First-principles data

| crystal | symmetry | system | theory | remark | result |
|---|---|---|---|---|---|
| amorphous Y2Si2O7 | - | reaction Si-O + NH3 → Si-NH2 + H-O of one molecule with one Si-O bond, at one 1.61 Å bond picked for a low transition state, with the attacked Si bonded to 4 O, and the leaving O to 1 Si and 2 Y at angles of 120° and 130° to the bond | r²SCAN+rVV10 | a learned potential made the glass; other bonds change too | zero-point vibrational energy correction for the pre-reactive complex with respect to the separated molecule and glass 0.14 eV |
| PtSi | Pnma | MnP-type structure, axes b < a < c, in shear on (010) along [100], other stresses relaxed | r2SCAN | in r2SCAN the structure is unstable, or nearly so, even before it's strained | volumetric strain at a shear strain of 21% 2.8 %; volumetric strain at a shear strain of 24.5% 3.6 %; volumetric strain at a shear strain of 28% 4.3 %; volumetric strain at a shear strain of 29.8% 4.9 % |
| reduction half-reaction of [Cu(C9H6NO)(H2O)4]⁺ in aqueous solution, [Cu(C9H6NO)(H2O)4]⁺ + e⁻ → [Cu(C9H6NO)(H2O)] + 3 H2O | - | ligand, in any protonation state: 8-hydroxyquinolinate | ωB97M-V/SMD//B3LYP-D4 with no outer waters and a literature proton hydration energy | this method missed its lab check; the method's mean absolute error on like measurements is 0.49 V | E°_red (vs. SHE) 0.24 V |
| clean (111) surface of aluminum | - | band of the Al-Cl stretch of Cl bonded to Al and Mo (mixed with the antisymmetric Mo-Cl stretch of Cl bonded to Al and Mo; Al-Mo stretch of Mo bonded to four Al and four Cl; 3 modes per cell) at the reacting site before the step MoCl4* → MoCl3* + Cl* (earlier: MoCl5 dissociates at its bond to Cl), in-plane cell area of 1.1 nm² | PBEsol | not checked against measurements | IR band intensity per simulation cell (electric field along the surface normal) 11 km/mol |